[r²SCAN] CePd2Sn3 (Pbcm): net spin moment = 0.00 μB/atom